Simulation summary

PET-OMat-S (machine-learned potential) run on InAl3As3Sb in P3m1 finished: lowest optical phonon at the zone centre (negative if imaginary) = 41.11 cm⁻¹, mean lattice thermal conductivity at 300 K = 18.41 W/(m K), lattice thermal conductivity across the c axis at 300 K = 21.96 W/(m K), lattice thermal conductivity along the c axis at 300 K = 11.32 W/(m K), mean lattice thermal conductivity at 300 K with a single isotope of each element = 18.50 W/(m K)
PBEsol run on Bi5SbWO12 in P1, +4.5% biaxial strain in the (010) plane, other dimensions held finished: lowest optical phonon at the zone centre (negative if imaginary) = 48.64 cm⁻¹, mean electronic relative permittivity = 6.208, long-wavelength refractive index (mean over directions) = 2.492
MACE-MPA-0 (machine-learned potential) run on hafnium zirconium nitride (Hf2Zr2N3) in I4/mmm finished: lowest optical phonon at the zone centre (negative if imaginary) = 132.0 cm⁻¹
LDA run on KAgRbIrH6 in F-43m finished: lowest optical phonon at the zone centre (negative if imaginary) = -462.7 cm⁻¹, mean electronic relative permittivity = 5.188, long-wavelength refractive index (mean over directions) = 2.278, birefringence (extraordinary less ordinary index) = 0.000